Simulation summary

rev-vdW-DF2 gives Ta(HI)NI₂ on N-terminated ε-TaN(101̄1) (remark: some starts fell apart, so it may be short-lived) an intra-adsorbate Ta–N bond length of 1.85 angstrom.